Calculations on Si3O6S (No. 8) with r2SCAN+rVV10 yield an enthalpy of formation of -2.69 eV/atom.

With r2SCAN+rVV10, we obtain for rhombohedral antimony selenide an enthalpy of formation of -0.27 eV/atom. In experiments on Sb2Se3 (phase not stated), the formation enthalpy is -133 kJ/mol (298.15 K, derived from enthalpy of mixing at 935 K, liquid mixing calorimetry).

Calculations on YMg2Zr5CN7 (No. 107) with r2SCAN yield an enthalpy of formation of -1.66 eV/atom.

With r2SCAN, we obtain for Bi2TiO5 (No. 62) an enthalpy of formation of -2.06 eV/atom.

With HSE06, we obtain for KInHf2N4 (R-3m) an enthalpy of formation of -1.00 eV/atom.

Calculations on Ba3Ga2N4 (No. 52) with r2SCAN yield an enthalpy of formation of -0.71 eV/atom.

Calculations on MnFeTi2O6 (No. 146) with HSE06 yield an enthalpy of formation of -2.62 eV/atom.

Calculations on silver metasilicate (Ag2SiO3) (No. 14) with r2SCAN yield an enthalpy of formation of -1.56 eV/atom.

With r2SCAN, we obtain for GePo7O16 (No. 15) an enthalpy of formation of -1.14 eV/atom.

Calculations on Ni7Pd (No. 225) with r2SCAN yield an enthalpy of formation of 0.04 eV/atom.

With r2SCAN+rVV10, we obtain for Sr2Hg2Nb3O10 (No. 139) an enthalpy of formation of -2.69 eV/atom.

Calculations on Pb7Bi4Se13 (No. 12) with r2SCAN+rVV10 yield an enthalpy of formation of -0.57 eV/atom.

Calculations on CsScSe2 (No. 166) with r2SCAN yield an enthalpy of formation of -1.83 eV/atom.

Calculations on Rb2GaAlSn4 (No. 4) with r2SCAN yield an enthalpy of formation of -0.17 eV/atom.

With HSE06+D3, we obtain for SnGeSe3 (No. 146) an enthalpy of formation of -0.35 eV/atom.

With r2SCAN, we obtain for ScMg3Si4 (Pmm2) an enthalpy of formation of -0.23 eV/atom.

With r2SCAN, we obtain for Sc3Ti5N8 (No. 166) an enthalpy of formation of -2.03 eV/atom.

Calculations on Zr2Nb2In (No. 129) with r2SCAN yield an enthalpy of formation of -0.16 eV/atom.

With PBEsol, we obtain for ScHf2N3 (No. 71) an enthalpy of formation of -2.01 eV/atom.

With HSE06, we obtain for Mg2Nb2O7 (No. 15) an enthalpy of formation of -2.80 eV/atom.

With PBEsol, we obtain for scandium monocarbide (ScC) (No. 15) an enthalpy of formation of -0.50 eV/atom.

With r2SCAN, we obtain for OsPt7BeSi3 (No. 160) an enthalpy of formation of -0.63 eV/atom.

Calculations on InMoSe2 (No. 194) with PBEsol yield an enthalpy of formation of -0.47 eV/atom.

With HSE06, we obtain for K5CaGeO4(PO4) (No. 4) an enthalpy of formation of -2.14 eV/atom.